monoclinic Ag4Au2In in #12
functional: r²SCAN
DOS at EF: 0.31 per eV per atom